| compound | symmetry | system | functional | remark | result |
|---|---|---|---|---|---|
| AcTaO4 | No. 36 | - | r2SCAN | without LO-TO splitting | highest optical phonon frequency at Γ 814 1/cm |
| Mn3P | No. 82 | (110) slab | r2SCAN | - | surface energy 1.12 J m-2 |